Calculated properties

- InGaAsSb (P4mm), (110) surface, 13.4 Å film: TM WF 4.26 eV
- CuRh4Zr5 (No. 123), (110) facet, 7.0 Å slab: PBEsol WF 3.92 eV
- GaInZn, slab model of the (001) surface, thickness ≈ 12 Å, indices referred to the ordered cell, Cd substituted for the outermost Ga: HSE03 WF 3.70 eV
- Ge2NiSr (No. 63), (001) facet, 6.3 Å slab: LDA WF 3.53 eV